First-principles data

At the LDA level, the (100) surface of MgZr3 [Pmmn] (10.3 Å film) shows a WF of 4.31 eV.
According to HSE06, a (100)-oriented surface of monoclinic RhAgTe₄ [P2/m, #10] (20.5 Å film) (remark: doubtful) has a WF of 5.25 eV.